First-principles data

| crystal | system | method | remark | result |
|---|---|---|---|---|
| a-In-Ga-O (cation ratio In:Ga = 1:2) | O vacancy (charge +1; the missing O was bonded to 4 Ga; nearest metals Ga at 1.9 Å, Ga at 2.3 Å, Ga at 2.3 Å, Ga at 2.4 Å and Ga at 3.2 Å) | r²SCAN | not checked against measurements; a learned potential made the glass; this form is never the stable one in HSE06 | square root of the second central moment of the full EPR spectrum due to In, Ga and H hyperfine interactions 81.4 mT; rms EPR linewidth ΔB_rms (whole pattern, In, Ga and H hyperfine structure, top-contributing nucleus left out) 5.6 mT; spin participation number divided by the number of atoms in the cell (N ≈ 180) 0.036 |
| O-site vacancy in amorphous quaternary In–Ga–Zn–O, In:Ga:Zn = 2:1:3 | 162-atom supercell, sample 5 | r²SCAN | a learned potential made the glass; not checked against measurements; the RPA puts such levels lower in energy | depth of the thermodynamic transition level ε(+2/0) below the CBM, using the most stable site for each charge -0.50 eV |